Simulation summary

At the PBEsol+DMFT level, Y3Mn3S8 (space group R-3m, #166) (remark: not the ground state) shows a largest lasting moment of a d shell in the paramagnet of 4.455 μB and a largest instantaneous moment of a d shell of 4.507 μB.